Compound, Symmetry, Functional, Onset of direct absorption at 1 per μm [eV], Calculated onset above band gap [eV], Onset of direct absorption at 10 per μm [eV], Direct absorption at 589 nm [per μm], Efficiency of an ideal solar cell 0.5 μm thick by direct absorption [%]
trigonal Mg4V2O9, P-3c1, r2SCAN shifted to the HSE06 gap, 3.61, 0.10, 4.01, 0.00, 0.8